Calculated properties

LaTaSn (P4/nmm) by r2SCAN → elastic modulus c11 113 GPa, elastic modulus c12 87.1 GPa, elastic modulus c13 49.1 GPa, elastic modulus c33 123 GPa, elastic modulus c44 46.3 GPa, elastic modulus c66 78.9 GPa
HfNi2B2 (I4/mmm) by r2SCAN → 5d-projected local density of states at the Fermi level per eV per hafnium atom 0.50, 3d-projected local density of states at the Fermi level per eV per nickel atom 0.68, 2p-projected local density of states at the Fermi level per eV per boron atom 0.26